shorted metal-ferroelectric-metal structure of Pca2_1 Hf0.5Zr0.5O2(001) with Ti-terminated TiN(111) as top and bottom electrodes, thickness 8 cation planes, ordered alloy, NaCl-type TiN strained to the film, abrupt single-domain model, cubic fluorite as the polarization reference, top interface with 1/2 additional O per outermost cation, polarization down (away from the top)
functional: r²SCAN+rVV10
remark: not checked against measurements; the film became distorted at an interface; the reference film became distorted at an interface
shift of the top interface's electron barrier from the stoichiometric interface's: -0.17 eV

amorphous oxide of In and Zn in the atomic ratio 5:1, In atom (with a share of the trapped electrons; neighbours O at 2.09, 2.17, 2.17 and 2.17 Å; nearest metal In at 2.87 Å; 2.67 Å from the defect) at interstitial H (charge -1; as a hydroxyl; nearest metals Zn at 2.5 Å, Zn at 2.6 Å, In at 2.7 Å, In at 2.7 Å and In at 2.8 Å)
functional: r²SCAN ΔSCF
remark: not checked against measurements; a learned potential made the glass; it may ionize in a larger cell; metals trap two of the electrons, and in HSE06 such forms are almost never as stable as charge +1; without the cell's charged background, about 0.2 eV higher per unit of positive charge
core-level In 3d binding-energy shift (relative to its element's mean in the defect-free film): -0.37 eV

Ge (Fd-3m) with Mn on 1.56% of the Ge sites (6.8×10²⁰ cm⁻³), periodic array of neutral dopants, at the undoped r2SCAN lattice, site symmetry -43m
functional: r²SCAN
remark: not checked against measurements
mean nearest-neighbor distance of Mn: 2.456 Å
displacement of Mn from the lattice site: 0.00 Å
magnetic moment per dopant: 3.32 μB
mean nearest-neighbor distance of the replaced atom in the undoped host: 2.458 Å

hydroxylated α-Al2O3(0001), with 15.3 bridging OH per nm², surface O atom (bonded to H and 2 Al, and to B of the adsorbate; level with the adsorbate-free surface's top heavy atom) beside the adsorbed product of the step O-H* + O-BCl2* → (O)2BCl* + HCl (earlier: BCl3 binds at O-H and loses Cl as HCl), coverage 0.73 per nm²
functional: PBEsol ΔSCF on r²SCAN+rVV10 geometries
remark: its lab check passed, but had no case like this; the product may have lower forms
core-level O 1s binding energy (from the vacuum level of the adsorbate-free surface, calibrated to one measured line): 537.04 eV
core-level O 1s binding-energy shift (relative to the substrate's own line): 2.70 eV